Calculated properties

- Co3O4 (space group Fdd2): r2SCAN+U density 4.76 g/cm3 [experimental value: Co3O4 (spinel, Fd-3m): density = 6.07 g/cm³]
- HSi2O3Br (space group P1, #1): rev-vdW-DF2 density 2.38 g/cm3, energy relative to the most stable decomposition products 37 meV per atom